H as an interstitial at the interface of NiGe(010) on Ge(001), 1.55×10¹⁴ per cm²; DFT-r2SCAN (remark: another sort of site lies lower; the Fermi level reaches a band edge; an idealized interface; this method failed its lab check); ΔΦ_Bn (doped − undoped): -0.04 eV
amorphous Nd0.8Hf0.2O1.16N0.29 on top of Ge; DFT-r2SCAN (remark: a learned potential made the glass; this method failed its lab check); gate dielectric density: 6.888 g cm⁻³; ion-clamped dielectric constant of the insulator: 4.564
monoclinic SrSiO3 (10-1)/tetragonal HgCdTe2 (100) [zincblende (110)] stack; r²SCAN+rVV10 with HSE06 band edges; valence band offset ΔE_v (positive if lower in the substrate): -3.17 eV; conduction band offset ΔE_c (positive if lower in the substrate): 2.85 eV
B1 MgO (100)/tetragonal InGaP2 (100) [zincblende (110)] stack; r²SCAN+rVV10 with HSE06 band edges; valence band offset ΔE_v (positive if lower in the substrate): -1.96 eV; conduction band offset ΔE_c (positive if lower in the substrate): 2.96 eV
amorphous SiZrO4 on monolayer WSe2; r²SCAN with hybrid band edges (remark: a learned potential made the glass; this method failed its lab check); electron injection barrier: 1.36 eV; hole injection barrier: 4.186 eV
Re/AlAs (001) interface; r²SCAN with HSE06 band edges (remark: this method failed a lab check: a barrier's change between two contacts on one III–V crystal; this method failed a lab check: a barrier's change between two nitrides or other such compounds on Si or Ge); n-SBH: 1.07 eV; p-SBH: 0.92 eV
AlxGa1−xN (x = 0.375)/InxGa1−xN (x = 0.25) heterostructure, (0001) orientation, at the in-plane lattice constant of ZnO; HSE06 + spin-orbit coupling; conduction band offset ΔE_c (positive if lower in the first layer): -0.984 eV; calculated E_g(first layer): 3.634 eV; calculated E_g(second layer): 2.291 eV
Rh3Se8/6H-SiC (000-1) interface; DFT-r2SCAN; specific interface energy γ_i: 1.29 J m-2
Fm-3m NdSb(100) on Fd-3m Si(111); r²SCAN+rVV10; closest atomic contact across the interface: 2.71 Å
tetragonal ZnF2 (100) deposited on tetragonal TeO2 (101); r²SCAN+rVV10; separation work: 0.50 J m-2; closest atomic contact across the interface: 2.00 Å; interface dipole potential step ΔV: 1.06 eV
monoclinic Ga2O3 (100)/monoclinic Y2GeO5 (10-1) stack; r²SCAN+rVV10 with HSE06 band edges; valence band offset ΔE_v (positive if lower in the substrate): -0.04 eV; conduction band offset ΔE_c (positive if lower in the substrate): -1.73 eV
SrxPb1−xZrO3 (x = 0.5)/Sr0.5Pb0.5Zr0.5Ti0.5O3 heterostructure, (001) orientation, at the in-plane lattice constant of BaSnO3; a dielectric-dependent hybrid + spin-orbit coupling (remark: this method failed a lab check: barrier for electrons); conduction band offset ΔE_c (positive if lower in the first layer): -0.972 eV
AlxGa1−xN (x = 0.6875)/AlxGa1−xN (x = 0.0625) heterostructure, (0001) orientation, at the in-plane lattice constant of GaN; HSE06 + spin-orbit coupling; conduction band offset ΔE_c (positive if lower in the first layer): -0.744 eV; calculated E_g(first layer): 4.447 eV; calculated E_g(second layer): 3.346 eV
In0.8125Al0.125Ga0.0625As/InAs on InAs(001); HSE06 + spin-orbit coupling; conduction band offset ΔE_c (positive if lower in the first layer): -0.158 eV; valence band offset ΔE_v (positive if lower in the second layer): -0.014 eV; calculated E_g(first layer): 0.472 eV; calculated E_g(second layer): 0.300 eV
rhombohedral MoB2 (10-11)/rhombohedral GeTe (11-20); r²SCAN+rVV10 with HSE06 band edges (remark: this method failed a lab check: a barrier's change between two metals on one substrate); n-SBH: 0.47 eV
interface between Cu (111) and CaMoO4 (001); r²SCAN+rVV10 (remark: this method failed a lab check: a work of adhesion's change between two substrates); ideal work of separation (W_sep): 0.56 J m-2; work of adhesion (limited to the metal's work of cohesion): 0.56 J m-2; contact angle: 134 °
cubic La2Hf2O7 (110) deposited on cubic ZnTe (110); r²SCAN+rVV10; separation work: 0.44 J m-2; closest atomic contact across the interface: 1.92 Å; interface dipole potential step ΔV: -1.05 eV
NiAl/GaN (0001) interface; DFT-r2SCAN; specific interface energy γ_i: -0.04 J m-2
Al(001)/Si(001) interface with B on the Si site, 1.69 × 10¹⁴ atoms per square centimeter; DFT-HSE06 (remark: a lone dopant may differ; an idealized interface; the same calculation in r2SCAN failed its lab check); ΔΦ_Bn (doped − undoped): 0.10 eV
hexagonal Nb2GaC (0001) deposited on t-HfO2 (101); r²SCAN+rVV10 (remark: this method failed a lab check: work of separation); separation work: 2.16 J m-2
hexagonal C (0001) deposited on orthorhombic InPO4 (112); r²SCAN+rVV10; closest atomic contact across the interface: 2.90 Å; interface dipole potential step ΔV: -0.70 eV
amorphous La0.9Ca0.1O1.45 on top of GaN; dielectric-dependent PBE0 (remark: a learned potential made the glass); calculated forbidden gap width of the dielectric: 4.762 eV
Au(001) on KCl(001) (rock salt structure); r²SCAN+rVV10 with HSE06 band edges; n-SBH: 3.44 eV
P4/nmm ThOTe(001) on P42/nmc HfO2(001); r²SCAN+rVV10 with HSE06 band edges; valence band offset ΔE_v (positive if lower in the substrate): 3.78 eV; conduction band offset ΔE_c (positive if lower in the substrate): -1.99 eV
cubic CuI (100)/cubic GaSb (100) stack, fit 2; r²SCAN+rVV10 with HSE06 band edges (remark: not checked against measurements); valence band offset ΔE_v (positive if lower in the substrate): -0.35 eV; conduction band offset ΔE_c (positive if lower in the substrate): 1.59 eV
amorphous SiO2 on top of AlN (0001); r²SCAN with dielectric-dependent hybrid r²SCAN band edges (remark: a learned potential made the glass; doubtful; this method missed its lab check); E_c(insulator) − E_v(semiconductor): 7.68 eV
cubic Ca (110) deposited on hexagonal Hf (10-11); r²SCAN+rVV10; separation work: 1.82 J m-2; closest atomic contact across the interface: 3.16 Å; contact potential difference Φ(film) − Φ(substrate): -1.10 eV
P21/c TaON(100) on Pca21 HfO2(100); r²SCAN+rVV10; separation work: 2.84 J m-2; closest atomic contact across the interface: 1.94 Å; interface dipole potential step ΔV: 0.26 eV
Ge1−xSnx (x = 0.0625)/HgxZn1−xS (x = 0.375) heterostructure, (110) orientation, at the in-plane lattice constant of Ge; HSE06 + spin-orbit coupling; valence band offset ΔE_v (positive if lower in the second layer): 1.662 eV; calculated E_g(first layer): 0.482 eV; calculated E_g(second layer): 1.799 eV
interface between Sb (0001) and CaCO3 (10−14); r²SCAN+rVV10; equilibrium interfacial distance d_0: 2.85 Å
hexagonal Nb5N6 (0001) deposited on B2 YbIn (111); r²SCAN+rVV10; separation work: 2.84 J m-2; closest atomic contact across the interface: 2.40 Å; contact potential difference Φ(film) − Φ(substrate): 0.90 eV
B2 ThTe (100)/monoclinic InGa3N4 (010) [wurtzite (11-20)]; r²SCAN+rVV10 with HSE06 band edges (remark: this method failed a lab check: a barrier's change between two metals on one substrate); n-SBH: 0.50 eV; p-SBH: 1.68 eV